{"formula": "3R-CuFeO2", "xc": "r2SCAN+U, quasi-harmonic to first order", "average linear thermal expansion coefficient at room temperature (r2SCAN+U) [10⁻⁶/K]": 5.9, "r2SCAN+U mean CLTE, 300 K to 1000 K [10⁻⁶/K]": 7.3, "mode-averaged Gruneisen parameter ⟨γ⟩ at room temperature calculated with r²SCAN+U": 0.90, "product of volumetric thermal expansion coefficient and isothermal bulk modulus at room temperature (r2SCAN+U) [MPa/K]": 2.56}
{"formula": "Pr2NiMnO6", "sg": "#14", "xc": "r2SCAN+U, quasi-harmonic to first order", "average linear thermal expansion coefficient at room temperature (r2SCAN+U) [10⁻⁶/K]": 7.1, "r2SCAN+U mean CLTE, 300 K to 1000 K [10⁻⁶/K]": 8.52, "mode-averaged Gruneisen parameter ⟨γ⟩ at room temperature calculated with r²SCAN+U": 1.24, "product of volumetric thermal expansion coefficient and isothermal bulk modulus at room temperature (r2SCAN+U) [MPa/K]": 3.48}
{"formula": "CuV6O15", "sg": "#1", "xc": "r2SCAN+U, quasi-harmonic to first order", "average linear thermal expansion coefficient at room temperature (r2SCAN+U) [10⁻⁶/K]": 6.8, "r2SCAN+U mean CLTE, 300 K to 1000 K [10⁻⁶/K]": 7.5, "mode-averaged Gruneisen parameter ⟨γ⟩ at room temperature calculated with r²SCAN+U": 0.638, "product of volumetric thermal expansion coefficient and isothermal bulk modulus at room temperature (r2SCAN+U) [MPa/K]": 1.62}
{"formula": "CaTi2O4", "sg": "#63", "xc": "r2SCAN+U, quasi-harmonic to first order", "average linear thermal expansion coefficient at room temperature (r2SCAN+U) [10⁻⁶/K]": 8.1, "r2SCAN+U mean CLTE, 300 K to 1000 K [10⁻⁶/K]": 9.6, "mode-averaged Gruneisen parameter ⟨γ⟩ at room temperature calculated with r²SCAN+U": 1.44, "product of volumetric thermal expansion coefficient and isothermal bulk modulus at room temperature (r2SCAN+U) [MPa/K]": 4.16}